Calculated properties

the aqueous oxidation of the Si-Si bond of Si(SiH3)F2-SiH3 (a cluster model of silicon) by HO2⁻, 2 further explicit waters, etchant at 1 mol/L, an alternative to the lowest path found, multistep oxidation | DLPNO-CCSD(T)/CBS//B3LYP-D4 plus ωB97M-V/SMD solvation (remark: this method missed its lab check; rough, as a constrained structure stands in for a saddle) | Gibbs energy barrier at 25 °C (largest rise from the reactants or any minimum reached first) 36.4 kJ/mol
H$_{2}$SO$_{5}$-induced oxidation in water of the Si–Ge linkage in a SiH(OH)$_{2}$–GeH$_{3}$ cluster representing SiGe, 3 further explicit waters, etchant at 1 mol/L, its parts already together, multistep oxidation | ωB97M-V/SMD//B3LYP-D4 (remark: this method missed its lab check; ωB97M-V's barriers for Ge and SiGe are far above those from measured etch rates) | Gibbs energy barrier at 25 °C (largest rise from the reactants or any minimum reached first) 79.7 kJ/mol | log10 of the Eyring rate per bond in s⁻¹ (25 °C, 1 mol/L of preassociated etchant) -1.2
aqueous oxidation of the SiF$_{2}$-Si back bond at an edge site of an H-capped Si10 cluster modelling silicon (100), by peracetic acid with HF, 3 further explicit waters, etchant at 1 mol/L, its parts already together, multistep oxidation | r2SCAN-D4/SMD//B3LYP-D4 (remark: this method missed its lab check) | Gibbs energy barrier at 25 °C (largest rise from the reactants or any minimum reached first) 36.1 kJ/mol | log10 of the Eyring rate per bond in s⁻¹ (25 °C, 1 mol/L of preassociated etchant) 6.5
the aqueous cleavage of the Si-O bond of Si(OSiH3)(OH)2-OH (a cluster model of SiO2) by H3PO4 with H3O⁺, 3 further explicit waters, etchant at 1 mol/L, its parts already together, an alternative to the lowest path found, associative path | LC-ωPBE-D3(BJ)/SMD//B3LYP-D4 (remark: this method missed its lab check) | Gibbs energy barrier at 25 °C (largest rise from the reactants or any minimum reached first) 68.1 kJ/mol
the aqueous oxidation of the Ge-Si bond of GeH2(SiH3)-SiH3 (a cluster model of SiGe) by H2O2, no further explicit waters, etchant at 1 mol/L, one-step oxidation | LC-ωPBE-D3(BJ)/SMD//B3LYP-D4 (remark: this method missed its lab check; ωB97M-V's barriers for Ge and SiGe are far above those from measured etch rates) | Gibbs energy barrier at 25 °C (largest rise from the reactants or any minimum reached first) 172.5 kJ/mol | log10 of the Eyring rate per bond in s⁻¹ (25 °C, 1 mol/L of etchant) -17.4
Si–N bond cleavage by H$_{3}$PO$_{4}$ together with H$_{3}$O⁺ in the silicon nitride cluster model Si(NH$_{2}$)$_{3}$-NH$_{2}$ in aqueous solution, 3 further explicit waters, etchant at 1 mol/L, its parts already together, an alternative to the lowest path found, associative path | r2SCAN-D4/SMD//B3LYP-D4 (remark: this method missed its lab check; ωB97M-V's Si-N barriers are far below those from measured etch rates) | Gibbs energy barrier at 25 °C (largest rise from the reactants or any minimum reached first) 75.2 kJ/mol
Si-C cleavage by OH⁻(aq) in SiF$_{3}$-CH$_{2}$Si(OH)$_{3}$ (cluster model for SiC or SiCO), 3 further explicit waters, etchant at 1 mol/L, an alternative to the lowest path found, associative path | LC-ωPBE-D3(BJ)/SMD//B3LYP-D4 (remark: this method missed its lab check) | Gibbs energy barrier at 25 °C (largest rise from the reactants or any minimum reached first) 140.4 kJ/mol
acid hydrolysis of the Si–N bond in the silicon nitride cluster model Si(NH$_{2}$)$_{3}$-NH$_{2}$ by H$_{3}$O⁺ in aqueous solution, no further explicit waters, etchant at 1 mol/L, associative path | PBE0-D3(BJ)/SMD//B3LYP-D4 (remark: this method missed its lab check; with so few waters the barrier may be far off; ωB97M-V's Si-N barriers are far below those from measured etch rates) | Gibbs energy barrier at 25 °C (largest rise from the reactants or any minimum reached first) 59.3 kJ/mol | log10 of the Eyring rate per bond in s⁻¹ (25 °C, 1 mol/L of etchant) 2.4
the aqueous oxidation of the Ga-P bond of Ga(OH)2(H2O)-PH2 (a cluster model of GaP) by H2O2, no further explicit waters, etchant at 1 mol/L, multistep oxidation | PBE0-D3(BJ)/SMD//B3LYP-D4 (remark: this method missed its lab check; B3LYP-D4 and ωB97M-V disagree, so the saddle may be misplaced; the metal has fewer neighbors than in many solids, so may react far more easily than its film; the metal may hold too few waters; ωB97M-V's barriers on metals are below measured ones) | Gibbs energy barrier at 25 °C (largest rise from the reactants or any minimum reached first) 82.6 kJ/mol | log10 of the Eyring rate per bond in s⁻¹ (25 °C, 1 mol/L of etchant) -1.7
breaking of the Ge-Si bond in a cluster model of SiGe, Ge(OH)F$_{2}$-SiH$_{3}$, on reaction with HF in the aqueous phase, 3 further explicit waters, etchant at 1 mol/L, associative path | ωB97M-V/C-PCM//B3LYP-D4 (remark: this method missed its lab check; ωB97M-V's barriers for Ge and SiGe are far above those from measured etch rates) | Gibbs energy barrier at 25 °C (largest rise from the reactants or any minimum reached first) 194.5 kJ/mol | log10 of the Eyring rate per bond in s⁻¹ (25 °C, 1 mol/L of etchant) -21.3
breaking of the Si-O bond in a cluster model of SiGe, Si(GeH$_{3}$)$_{3}$-OH, on reaction with HF in the aqueous phase, 3 further explicit waters, etchant at 1 mol/L, associative path | PBE0-D3(BJ)/SMD//B3LYP-D4 (remark: this method missed its lab check) | Gibbs energy barrier at 25 °C (largest rise from the reactants or any minimum reached first) 63.6 kJ/mol | log10 of the Eyring rate per bond in s⁻¹ (25 °C, 1 mol/L of etchant) 1.6
breaking of the In-As bond in a cluster model of InAs, In(OH)$_{2}$(H$_{2}$O)-AsH$_{2}$, on reaction with HF in the aqueous phase, no further explicit waters, etchant at 1 mol/L, a path on which the metal first binds the new group | ωB97M-V/SMD//B3LYP-D4 (remark: this method missed its lab check; the metal has fewer neighbors than in many solids, so may react far more easily than its film; the metal may hold too few waters; ωB97M-V's barriers on metals are below measured ones) | Gibbs energy barrier at 25 °C (largest rise from the reactants or any minimum reached first, even off the path) 118.8 kJ/mol | log10 of the Eyring rate per bond in s⁻¹ (25 °C, 1 mol/L of etchant) -8.0
Si-O scission of Si(C(CH$_{3}$)$_{3}$)(OH)$_{2}$-OSiH$_{3}$ by HF + H$_{3}$O⁺, aqueous phase, low-k or silane-monolayer cluster model, 3 further explicit waters, etchant at 1 mol/L, its parts already together, an alternative to the lowest path found, associative path | PBE0-D3(BJ)/SMD//B3LYP-D4 (remark: this method missed its lab check) | Gibbs energy barrier at 25 °C (largest rise from the reactants or any minimum reached first) 79.0 kJ/mol
aqueous Si-Si hydrolysis in SiGe modeled as the SiF$_{3}$-Si(SiH$_{3}$)(GeH$_{3}$)$_{2}$ cluster, 3 further explicit waters, in pure water, an alternative to the lowest path found, associative path | ωB97M-V/SMD//B3LYP-D4 (remark: this method missed its lab check) | Gibbs energy barrier at 25 °C (largest rise from the reactants or any minimum reached first) 75.8 kJ/mol
cleavage of Ge–O in Ge(GeH$_{3}$)(OH)$_{2}$–OGeH$_{3}$ by HF (aq.), native Ge oxide cluster model, 3 further explicit waters, etchant at 1 mol/L, associative path | r2SCAN-D4/SMD//B3LYP-D4 (remark: this method missed its lab check) | Gibbs energy barrier at 25 °C (largest rise from the reactants or any minimum reached first) 52.6 kJ/mol | log10 of the Eyring rate per bond in s⁻¹ (25 °C, 1 mol/L of etchant) 3.6
aqueous SiF$_{3}$-OSi(OH)$_{3}$ + H$_{3}$PO$_{4}$ + H$_{3}$O⁺ reaction (Si–O cleavage, SiO$_{2}$ cluster model), 3 further explicit waters, etchant at 1 mol/L, its parts already together, an alternative to the lowest path found, associative path | ωB97M-V/C-PCM//B3LYP-D4 (remark: this method missed its lab check) | Gibbs energy barrier at 25 °C (largest rise from the reactants or any minimum reached first) 77.3 kJ/mol
the aqueous oxidation of the Si-Si bond of SiHF-Si on an edge of a ten-atom cage cut from silicon and capped with H, as on a (100) face (a cluster model of silicon) by H2O2 with HCl, 3 further explicit waters, etchant at 1 mol/L, its parts already together, one-step oxidation | ωB97M-V/SMD//B3LYP-D4 (remark: this method missed its lab check) | Gibbs energy barrier at 25 °C (largest rise from the reactants or any minimum reached first) 85.2 kJ/mol | log10 of the Eyring rate per bond in s⁻¹ (25 °C, 1 mol/L of preassociated etchant) -2.1
oxidative attack of aqueous H$_{2}$O$_{2}$, together with NH$_{3}$, on the Ge–Si bond of the SiGe model cluster Ge(SiH$_{3}$)$_{2}$(OH)-SiH$_{3}$, 3 further explicit waters, etchant at 1 mol/L, its parts already together, multistep oxidation | r2SCAN-D4/SMD//B3LYP-D4 (remark: this method missed its lab check; ωB97M-V's barriers for Ge and SiGe are far above those from measured etch rates) | Gibbs energy barrier at 25 °C (largest rise from the reactants or any minimum reached first) 37.7 kJ/mol | log10 of the Eyring rate per bond in s⁻¹ (25 °C, 1 mol/L of preassociated etchant) 6.2
the aqueous cleavage of the Si-C bond of Si(OH)3-CH3 (a cluster model of a low-k organosilicate) by OH⁻, 4 further explicit waters, etchant at 1 mol/L, associative path | PBE0-D3(BJ)/SMD//B3LYP-D4 (remark: this method missed its lab check; B3LYP-D4 and ωB97M-V disagree, so the saddle may be misplaced) | Gibbs energy barrier at 25 °C (largest rise from the reactants or any minimum reached first) 137.9 kJ/mol | log10 of the Eyring rate per bond in s⁻¹ (25 °C, 1 mol/L of etchant) -11.4
B-O bond breaking by aqueous HF etchant in a B(OH)$_{2}$-OSi(OH)$_{3}$ cluster model of BSG (borosilicate glass), 2 further explicit waters, etchant at 1 mol/L, an alternative to the lowest path found, associative path | DLPNO-CCSD(T)/CBS//B3LYP-D4 plus ωB97M-V/SMD solvation (remark: this method missed its lab check) | Gibbs energy barrier at 25 °C (largest rise from the reactants or any minimum reached first) 70.4 kJ/mol
the aqueous cleavage of the Ti-O bond of Ti(OH)3-OTi(OH)3 (a cluster model of TiO2) by OH⁻, 1 further explicit water, etchant at 1 mol/L, hydrolysis | LC-ωPBE-D3(BJ)/SMD//B3LYP-D4 (remark: this method missed its lab check; the metal has fewer neighbors than in many solids, so may react far more easily than its film; the metal may hold too few waters; with so few waters the barrier may be far off; ωB97M-V's barriers on metals are below measured ones; forms with a further bridge, which can be much lower, were left out) | Gibbs energy barrier at 25 °C (largest rise from the reactants or any minimum reached first) 30.1 kJ/mol | log10 of the Eyring rate per bond in s⁻¹ (25 °C, 1 mol/L of etchant) 7.5
the aqueous cleavage of the Si-Si bond of SiF3-Si(OH)3 (a cluster model of silicon) by OH⁻, 3 further explicit waters, etchant at 1 mol/L, an alternative to the lowest path found, associative path | ωB97M-V/C-PCM//B3LYP-D4 (remark: this method missed its lab check; the vibrations don't confirm a saddle) | Gibbs energy barrier at 25 °C (largest rise from the reactants or any minimum reached first) 88.8 kJ/mol
the aqueous cleavage of the Ge-H bond of Ge(SiH3)3-H (a cluster model of SiGe) by OH⁻ with N(CH3)4⁺, 3 further explicit waters, etchant at 1 mol/L, its parts already together, direct path with no adduct | ωB97M-V/SMD//B3LYP-D4 (remark: this method missed its lab check; rough, as its top isn't a saddle; ωB97M-V's barriers for Ge and SiGe are far above those from measured etch rates) | Gibbs energy barrier at 25 °C (largest rise from the reactants or any minimum reached first) 117.5 kJ/mol | log10 of the Eyring rate per bond in s⁻¹ (25 °C, 1 mol/L of preassociated etchant) -7.8
aqueous cleavage of the Si-O bond of Si(OH)3-OGe(OH)3 (a cluster model of SiGe's oxide) by HF2⁻ with NH4⁺, 3 further explicit waters, etchant at 1 mol/L, its parts already together, associative path | PBE0-D3(BJ)/SMD//B3LYP-D4 (remark: this method missed its lab check) | Gibbs energy barrier at 25 °C (largest rise from the reactants or any minimum reached first) 48.1 kJ/mol | log10 of the Eyring rate per bond in s⁻¹ (25 °C, 1 mol/L of preassociated etchant) 4.4
aqueous cleavage of the Ge-H bond of Ge(GeH3)3-H (a cluster model of germanium) by HF with H3O⁺, 3 further explicit waters, etchant at 1 mol/L, its parts already together, direct path with no adduct | ωB97M-V/SMD//B3LYP-D4 (remark: this method missed its lab check; ωB97M-V's barriers for Ge and SiGe are far above those from measured etch rates) | Gibbs energy barrier at 25 °C (largest rise from the reactants or any minimum reached first) 130.0 kJ/mol | log10 of the Eyring rate per bond in s⁻¹ (25 °C, 1 mol/L of preassociated etchant) -10.0
the aqueous cleavage of the Si-O bond of Si(OH)3-OPO(OH)2 (a cluster model of phosphosilicate glass) by HF2⁻ with NH4⁺, 3 further explicit waters, etchant at 1 mol/L, its parts already together, associative path | r2SCAN-D4/SMD//B3LYP-D4 (remark: this method missed its lab check) | Gibbs energy barrier at 25 °C (largest rise from the reactants or any minimum reached first) 32.7 kJ/mol | log10 of the Eyring rate per bond in s⁻¹ (25 °C, 1 mol/L of preassociated etchant) 7.1
aqueous oxidation of the Si-Si bond of SiF-Si at a corner of a ten-atom cage cut from silicon and capped with H, as on a (111) face (a cluster model of silicon) by peracetic acid with HF, 3 further explicit waters, etchant at 1 mol/L, its parts already together, multistep oxidation | LC-ωPBE-D3(BJ)/SMD//B3LYP-D4 (remark: this method missed its lab check) | Gibbs energy barrier at 25 °C (largest rise from the reactants or any minimum reached first) 102.2 kJ/mol | log10 of the Eyring rate per bond in s⁻¹ (25 °C, 1 mol/L of preassociated etchant) -5.1
Si–Si bond rupture on H₂O attack in aqueous medium (silicon represented by the cluster SiH$_{2}$(SiH$_{3}$)–SiH$_{3}$), 2 further explicit waters, in pure water, direct path with no adduct | r2SCAN-D4/SMD//B3LYP-D4 (remark: this method missed its lab check) | Gibbs energy barrier at 25 °C (largest rise from the reactants or any minimum reached first) 142.7 kJ/mol | log10 of the Eyring rate per bond in s⁻¹ (25 °C, in pure water) -12.2
aqueous-phase water attack that cleaves the Si-C bond of a low-k carbon-doped oxide model (the Si(OH)$_{3}$-CH$_{3}$ cluster), no further explicit waters, etchant at 1 mol/L, an alternative to the lowest path found, dissociative path | LC-ωPBE-D3(BJ)/SMD//B3LYP-D4 (remark: this method missed its lab check) | Gibbs energy barrier at 25 °C (largest rise from the reactants or any minimum reached first) 227.5 kJ/mol
NH$_{3}$-assisted hydrolysis of the Si–N bond in the silicon nitride cluster model Si(NH$_{2}$)$_{2}$(OH)-N(SiH$_{3}$)$_{2}$ in aqueous solution, 3 further explicit waters, etchant at 1 mol/L, associative path | PBE0-D3(BJ)/SMD//B3LYP-D4 (remark: this method missed its lab check; probably overstates the barrier, as another protonated group would leave first; ωB97M-V's Si-N barriers are far below those from measured etch rates) | Gibbs energy barrier at 25 °C (largest rise from the reactants or any minimum reached first, even off the path) 82.5 kJ/mol | log10 of the Eyring rate per bond in s⁻¹ (25 °C, 1 mol/L of etchant) -1.7
the aqueous cleavage of the Si-C bond of Si(OSiH3)(OH)2-CH3 (a cluster model of a low-k organosilicate) by NH2O⁻, 3 further explicit waters, etchant at 1 mol/L, associative path | PBE0-D3(BJ)/SMD//B3LYP-D4 (remark: this method missed its lab check; B3LYP-D4 and ωB97M-V disagree, so the saddle may be misplaced) | Gibbs energy barrier at 25 °C (largest rise from the reactants or any minimum reached first) 154.3 kJ/mol | log10 of the Eyring rate per bond in s⁻¹ (25 °C, 1 mol/L of etchant) -14.2
aqueous cleavage of the Si-O bond of Si(OSiH3)3-OH (a cluster model of SiO2) by OH⁻ with N(CH3)4⁺, 3 further explicit waters, etchant at 1 mol/L, its parts already together, associative path | LC-ωPBE-D3(BJ)/SMD//B3LYP-D4 (remark: this method missed its lab check) | Gibbs energy barrier at 25 °C (largest rise from the reactants or any minimum reached first) 67.9 kJ/mol | log10 of the Eyring rate per bond in s⁻¹ (25 °C, 1 mol/L of preassociated etchant) 0.9